First-principles data

Within PBEsol, harmonic, on the crystal relaxed again in that, orthorhombic tantalum(V) nitride is found to have a frequency of the highest optical mode at Γ with LO–TO splitting of 935 cm⁻¹.